Co(0001) (clean surface), ordered monolayer of the carboxylic acid C5H10O2 (R-COOH → RCOO* + ½ H2, R = butyl), 4.76 molecules per nm², 1 per cell; optB88-vdW on rev-vdW-DF2 geometries (remark: not checked against measurements); grafting energy per molecule from the vapour onto the ungrafted surface (favourable when negative) -1.56 eV
adsorbate-free W (110) facet, surface W atom (bonded to H and 10 W, and to Si of the adsorbate; 0.1 Å above the adsorbate-free surface's top heavy atom; one of 4 alike) beside reacted Si2H6 (split into 2 × SiH3 (on W)), coverage 0.88 per nm²; r2SCAN ΔSCF on r2SCAN+rVV10 geometries (remark: its lab check passed, but had no case like this; other products may be lower); W 4f7/2 core-electron binding energy (CEBE) from EF on a scale anchored to one measured line 31.09 eV; ΔBE(W 4f7/2) vs. the substrate peak -0.30 eV; W 4f7/2 BE shift from the substrate line (initial-state part only) -0.28 eV; W 4f7/2 XPS shift due to final-state effects, measured from the substrate's own peak -0.02 eV
bare NiSi(010), in the setting Pnma, whose b is the shortest axis, C atom (in C6H18N3Si; bonded to 3 H and N; one of 6 alike) of reacted SiH(NMe2)3 (split into C6H18N3Si (on Si) and H (on Ni)), coverage 0.89 per nm²; r2SCAN+rVV10 (remark: the thin slab distorts; the surface is metastable, as it has a lower form; other products may be lower); length of the shortest carbon–hydrogen bond 1.09 Å; longest C–H bond 1.10 Å; length of the C–N bond 1.48 Å; perpendicular height above the outermost heavy atom of the adsorbate-free substrate 2.9 Å
interstitial boron just below the aluminum (111) surface, 2.0 B atoms/nm², most stable site 2.15 to 4.3 Å deep; BEEF-vdW on rescaled rev-vdW-DF2 geometries (remark: the same calculation in rev-vdW-DF2 missed its lab check on pure metals); energy of absorption per B atom from BH3 gas with release of 3/2 H2 gas (negative if exothermic) 0.30 eV
dissociation of adsorbed Si2Cl6 into 2 adsorbed SiCl3 on the Si-terminated tetragonal MoSi2(112) surface; RPBE//rev-vdW-DF2 (remark: not checked against measurements); ΔE_rxn (species adsorbed separately) -1.63 eV
free-standing monolayer 1T-HfS2 with two S vacancies, one in each face and as close as they can be, in a periodic sheet of 46 atoms; r2SCAN+rVV10 (remark: the spin state depends on the k-mesh); top filled electronic level, measured from the vacuum level -5.05 eV; vacuum-referenced LUMO energy -4.95 eV
Pb-substituted anatase TiO2 with 1 Pb on the Ti sublattice and 1 vacancy on the O sublattice per 16 f.u., lowest arrangement found, stress-free, space group Pm, the ideal anatase cell's axes a ≤ b; r2SCAN+rVV10 (remark: not checked against measurements; includes local shifts around the defects); average a-axis polar displacement of titanium atoms 0.024 Å; average polar displacement of Ti along b 0.000 Å; mean polar off-centring of titanium along the c axis 0.028 Å
reaction Rh(EtCp)(CO)2* + O* → Rh(EtCp)(CO)* + CO2* on Rh(111); rev-vdW-DF2 (remark: this method puts whole depositions too far uphill); ΔE_rxn (species adsorbed separately) 0.40 eV